Computed values

glassy SrTiO$_3$, reaction Ti-O + HCl → Ti-Cl + H-O of one molecule with one Ti-O bond, at one 1.78 Å bond picked for a low product, with the attacked Ti bonded to 4 O, and the leaving O to 1 Ti and 3 Sr at angles of 91°, 107° and 148° to the bond by r2SCAN+rVV10 (remark: this method missed its lab check on reaction energies; a learned potential made the glass; other bonds change too; the search is unsure in glasses with a metal; the molecule falls apart with no barrier; the attacked bond doesn't fully break; includes a lasting rearrangement of the glass) => free energy of reaction (each gas at 1 bar, 25 °C) -0.97 eV, free energy of reaction (each gas at 1 bar, 400 °C) -0.39 eV, free energy of reaction (each gas at 1 bar, 900 °C) 0.35 eV
Si$_{42}$C$_{10}$O$_{64}$ model of amorphous silicon oxycarbide containing 9 at.% carbon and no hydrogen, reaction Si-O + CH3OH → Si-OCH3 + H-O of one molecule with one Si-O bond, scission of a representative 1.66 Å bond, with 3 O and 1 C around the attacked silicon and 2 Si subtending 129° at the leaving oxygen by r2SCAN+rVV10 (remark: this method missed its lab check on reaction energies; the glass is a bond-switching model) => free energy of reaction (each gas at 1 bar, 25 °C) 1.25 eV, free energy of reaction (each gas at 1 bar, 400 °C) 1.96 eV, free energy of reaction (each gas at 1 bar, 900 °C) 2.84 eV
phosphosilicate glass with one P to eight Si (modelled as Si32P4O74), reaction Si-O + CH3OH → Si-OCH3 + H-O of one molecule with one Si-O bond, at one 1.61 Å bond picked as typical, with the attacked Si bonded to 4 O, and the leaving O to 2 Si at an angle of 132° to the bond by r2SCAN+rVV10 (remark: this method missed its lab check on reaction energies; the glass is a bond-switching model) => free energy of reaction (each gas at 1 bar, 25 °C) 1.24 eV, free energy of reaction (each gas at 1 bar, 400 °C) 1.93 eV, free energy of reaction (each gas at 1 bar, 900 °C) 2.78 eV
amorphous organosilicate dielectric (SiCOH) containing one -CH3 group per silicon atom (simulated as Si$_{22}$C$_{22}$O$_{33}$H$_{66}$), reaction Si-CH3 + HBr → Si-Br + CH4 of one molecule with one Si-CH3 bond, attack on Si bonded to 3 O and 1 C, cleaving one typical 1.84 Å bond to C that carries 3 H and 1 Si, at 109°, 112° and 112° to that bond by r2SCAN+rVV10 (remark: this method missed its lab check on reaction energies; the glass is a bond-switching model) => free energy of reaction (each gas at 1 bar, with the by-product removed to the gas, 25 °C) -0.91 eV, free energy of reaction (each gas at 1 bar, with the by-product removed to the gas, 400 °C) -0.87 eV, free energy of reaction (each gas at 1 bar, with the by-product removed to the gas, 900 °C) -0.80 eV
boron-doped amorphous silica (4 B per 15 Si, Si$_{30}$B$_8$O$_{72}$ supercell), reaction Si-O + H2 → Si-H + H-O of one molecule with one Si-O bond, one representative site, d(Si–O) = 1.63 Å, ∠Si–O–Si = 124°, attacked Si bound to 4 O, leaving O to 2 Si by r2SCAN+rVV10 (remark: this method missed its lab check on reaction energies; the glass is a bond-switching model) => free energy of reaction (each gas at 1 bar, 25 °C) 1.89 eV, free energy of reaction (each gas at 1 bar, 400 °C) 2.31 eV, free energy of reaction (each gas at 1 bar, 900 °C) 2.86 eV
a-Si:H (10% H, H$_{12}$Si$_{108}$ cell), reaction Si-H + HCl → Si-Cl + H2 of one molecule with one Si-H bond, one bond of length 1.5 Å picked for a low product, attacked Si linked to 1 H and 3 Si, leaving H linked to 1 Si by r2SCAN+rVV10 (remark: this method missed its lab check on reaction energies; a learned potential made the glass; some cells of the glass have a lower form) => free energy of reaction (each gas at 1 bar, with the by-product removed to the gas, 25 °C) -0.87 eV, free energy of reaction (each gas at 1 bar, with the by-product removed to the gas, 400 °C) -0.78 eV, free energy of reaction (each gas at 1 bar, with the by-product removed to the gas, 900 °C) -0.69 eV
amorphous SiOCN with 11% H (modelled as Si40O40N18C10H14), reaction Si-O + HBr → Si-Br + H-O of one molecule with one Si-O bond, at one 1.61 Å bond picked as typical, with the attacked Si bonded to 2 O, 1 N and 1 C, and the leaving O to 2 Si at an angle of 152° to the bond by r2SCAN+rVV10 (remark: this method missed its lab check on reaction energies; the glass is a bond-switching model; the attacked bond doesn't fully break) => free energy of reaction (each gas at 1 bar, 25 °C) 2.02 eV, free energy of reaction (each gas at 1 bar, 400 °C) 2.62 eV, free energy of reaction (each gas at 1 bar, 900 °C) 3.40 eV
amorphous WO3, reaction W-O + HCl → W-Cl + H-O of one molecule with one W-O bond, at one 1.81 Å bond picked as typical, with the attacked W bonded to 4 O, and the leaving O to 2 W at an angle of 124° to the bond by r2SCAN+rVV10 (remark: this method missed its lab check on reaction energies; a learned potential made the glass; its cells are open ones, with large voids; the search is unsure in glasses with a metal; the attacked bond doesn't fully break) => free energy of reaction (each gas at 1 bar, 25 °C) 0.45 eV, free energy of reaction (each gas at 1 bar, 400 °C) 1.03 eV, free energy of reaction (each gas at 1 bar, 900 °C) 1.77 eV
glassy GeSe$_2$, reaction Ge-Se + H2O → Ge-OH + H-Se of one molecule with one Ge-Se bond, at one 2.4 Å bond picked for a low product, with the attacked Ge bonded to 4 Se, and the leaving Se to 1 Se and 1 Ge at an angle of 108° to the bond by r2SCAN+rVV10 (remark: this method missed its lab check on reaction energies; a learned potential made the glass) => free energy of reaction (each gas at 1 bar, 25 °C) 0.13 eV, free energy of reaction (each gas at 1 bar, 400 °C) 0.69 eV, free energy of reaction (each gas at 1 bar, 900 °C) 1.37 eV
glassy HfSiO$_4$, reaction Si-O + HCl → Si-Cl + H-O of one molecule with one Si-O bond, one site picked for a low-lying product, d(Si–O) = 1.6 Å, ∠Si–O–Si = 130°, attacked Si bound to 4 O, leaving O to 2 Si by r2SCAN+rVV10 (remark: this method missed its lab check on reaction energies; a learned potential made the glass; the search is unsure in glasses with a metal; the molecule splits at another bond first; the attacked bond doesn't fully break) => free energy of reaction (each gas at 1 bar, 25 °C) -0.05 eV, free energy of reaction (each gas at 1 bar, 400 °C) 0.55 eV, free energy of reaction (each gas at 1 bar, 900 °C) 1.32 eV
glassy Ga$_2$O$_3$, reaction Ga-O + H2 → Ga-H + H-O of one molecule with one Ga-O bond, one representative bond, d(Ga–O) = 1.87 Å, forming ∠Ga–O–Ga = 111° and 121°, attacked Ga bound to 4 O, leaving O to 3 Ga by r2SCAN+rVV10 (remark: this method missed its lab check on reaction energies; a learned potential made the glass; other bonds change too; the search is unsure in glasses with a metal; reducing the cations instead may be far more favourable) => free energy of reaction (each gas at 1 bar, 25 °C) 1.71 eV, free energy of reaction (each gas at 1 bar, 400 °C) 2.20 eV, free energy of reaction (each gas at 1 bar, 900 °C) 2.84 eV
glassy Ta$_3$N$_5$, reaction Ta-N + NH3 → Ta-NH2 + H-N of one molecule with one Ta-N bond, attack at the Ta of one TaN6 unit, on a typical 2.04 Å bond whose leaving N is shared by 4 Ta at 99°, 112° and 127° to it by r2SCAN+rVV10 (remark: this method missed its lab check on reaction energies; a learned potential made the glass; other bonds change too; the search is unsure in glasses with a metal; the attacked bond doesn't fully break) => free energy of reaction (each gas at 1 bar, 25 °C) 1.72 eV, free energy of reaction (each gas at 1 bar, 400 °C) 2.39 eV, free energy of reaction (each gas at 1 bar, 900 °C) 3.24 eV